Computed values

r2SCAN+D3(BJ)-ATM run on CsRbAu2F8 (Imm2) (remark: doubtful: the cell and its end members may not have kept one structure) finished: energy of mixing from CsAuF4 and RbAuF4 in the Immm structure = 3.785 meV/atom